Ti₃Mo₂WSe₁₂ (space group P6̄2m); PET-OMat-S (machine-learned potential) (remark: doubtful: it includes the strain energy of another functional's geometry); mixing energy relative to TiMoSe₄ and TiWSe₄ in the P6̄m2 structure: 0.255 meV atom⁻¹